r²SCAN+rVV10 predicts that a (1 0 0)-oriented RhAs$_2$ surface [P2$_1$/c, No. 14] has a depth of the conduction band minimum below the vacuum level in semilocal DFT of 4.72 eV and an ionization potential (semilocal DFT) of 5.13 eV. r²SCAN+rVV10 predicts that the (10-10) surface of LiCl [P63mc] has a depth of the conduction band minimum below the vacuum level in semilocal DFT of 1.13 eV and an ionization potential (semilocal DFT) of 7.92 eV. r²SCAN+rVV10 predicts that a (0 0 1)-oriented LaCrOS$_2$ surface [Pnma, No. 62] has a depth of the conduction band minimum below the vacuum level in semilocal DFT of 3.35 eV and an ionization potential (semilocal DFT) of 4.81 eV. r²SCAN+rVV10 gives a (0 1 0)-oriented Cs$_2$SiAs$_2$ surface [Ibam, No. 72] (remark: about 0.5 eV less on a face of like energy) a depth of the conduction band minimum below the vacuum level in semilocal DFT of 0.81 eV and an ionization potential (semilocal DFT) of 2.18 eV. r2SCAN predicts that the (121) surface of ScAlO3 perovskite [Pnma] has a depth of the conduction band minimum below the vacuum level in semilocal DFT of 2.43 eV and an ionization potential (semilocal DFT) of 7.62 eV. r²SCAN+rVV10 gives a (0 0 1)-oriented Zn$_3$(AsO$_4$)$_2$ surface [P2$_1$/c, No. 14] (remark: a learned potential puts a cut that couldn't be used 0.13 J/m² lower) a depth of the conduction band minimum below the vacuum level in semilocal DFT of 4.38 eV and an ionization potential (semilocal DFT) of 7.38 eV. r²SCAN+rVV10 gives a (0 1 0)-oriented CsLaCdTe$_3$ surface [Cmcm, No. 63] a depth of the conduction band minimum below the vacuum level in semilocal DFT of 1.35 eV and an ionization potential (semilocal DFT) of 3.29 eV. r²SCAN+rVV10 gives the (11-22) surface of Hg3SnO2F6 [P-3m1] a depth of the conduction band minimum below the vacuum level in semilocal DFT of 5.86 eV and an ionization potential (semilocal DFT) of 8.01 eV. r²SCAN+rVV10 gives a (0 0 1)-oriented AgHg$_2$InTe$_4$ surface [I$\bar{4}$2m, No. 121] a depth of the conduction band minimum below the vacuum level in semilocal DFT of 4.73 eV and an ionization potential (semilocal DFT) of 4.88 eV. r²SCAN+rVV10 predicts that the (0001) surface of alpha-Al2O3 [R-3c] has a depth of the conduction band minimum below the vacuum level in semilocal DFT of -0.02 eV and an ionization potential (semilocal DFT) of 6.81 eV. In the lab, Al2O3 (amorphous) shows an electron affinity of 3 eV. r²SCAN+rVV10 predicts that a (1 0 0)-oriented Zn$_2$TaN$_3$ surface [Cmc2$_1$, No. 36] has a depth of the conduction band minimum below the vacuum level in semilocal DFT of 3.23 eV and an ionization potential (semilocal DFT) of 5.86 eV. r²SCAN+rVV10 predicts that the (01-11) surface of La2O2Se [P-3m1] has a depth of the conduction band minimum below the vacuum level in semilocal DFT of 2.25 eV and an ionization potential (semilocal DFT) of 4.96 eV.